Computed values

Ru [P63/mmc], inclusion of four cubically stacked layers on (0001), both faces together; r²SCAN (remark: not checked against measurements); fault energy: 1347 mJ/m²; fault energy before relaxation: 1500 mJ/m²
CdSe [P63mc], I2 stacking fault on (0001); LDA on r2SCAN geometries; fault energy: -6.0 mJ/m²
BeO [P6_3mc], prismatic stacking fault (PSF) on the (11-20) plane, displacement vector 1/2[1-101]; PBEsol on r2SCAN geometries (remark: not checked against measurements); fault energy: 1069 mJ/m²
Zr [P63/mmc], inclusion of four cubically stacked layers on (0001), both faces together; r²SCAN (remark: not checked against measurements); fault energy: 483 mJ/m²; fault energy before relaxation: 487 mJ/m²
I2 stacking fault on (0001) in a random wurtzite Al0.917B0.083N alloy, segregation-free; PBEsol on r2SCAN geometries (remark: the same calculation in r2SCAN missed its lab check); fault energy: 187 mJ/m²
ZnO [P6_3mc], intrinsic I1 fault on the (0001) plane, 2% biaxial tensile strain in the plane; HSE06 on r2SCAN geometries (remark: not checked against measurements); fault energy: 58.8 mJ/m²
SiC [P63mc], double Shockley stacking fault (5,1) on (0001), 6H polytype, Zhdanov numbers counted towards the Si face; r²SCAN (remark: not checked against measurements); fault energy: 20.2 mJ/m²
InAs [F-43m], antiphase boundary on (110), after sliding sideways from the ideal structure, with 2×10²⁰ free electrons per cm³; LDA on r2SCAN geometries (remark: not checked against measurements); fault energy: 368 mJ/m²
CdTe [F-43m], intrinsic-type stacking fault on the (111) plane, 2% biaxial tensile strain in the plane; HSE06 on r2SCAN geometries (remark: not checked against measurements); fault energy: 10.7 mJ/m²
Os [P6_3/mmc], intrinsic I2 fault on the (0001) plane, 2% biaxial tensile strain in the plane; r²SCAN (remark: not checked against measurements); fault energy: 915 mJ/m²
the I2 stacking fault on (0001) in a random hcp Ru0.917Ti0.083 alloy, without segregation; PBEsol on r2SCAN geometries (remark: the same calculation in r2SCAN missed its lab check); fault energy: 506 mJ/m²
InN [P6_3mc], intrinsic I1 fault on the (0001) plane, 2% biaxial tensile strain in the plane; r²SCAN (remark: not checked against measurements); fault energy: 56.0 mJ/m²